Computed values

Calculations on the CsNaHgTe2 (100) surface (space group I-4m2) (film 11.9 angstroms in thickness) with HISS+SOC yield a calculated energy band gap of 1.36 eV.

With DFT (LDA), we obtain for Mn3FeAu8Zn4 (space group Pm-3m) a calculated energy band gap of 0.00 eV.

With DFT-PBEsol, we obtain for Au4InSn2 (space group Pbam) a calculated energy band gap of 0.00 eV.

With DFT-PBEsol, we obtain for a thin (100)-oriented layer of RuIn3 (thickness t ≈ 7 Å) a calculated energy band gap of 0.00 eV.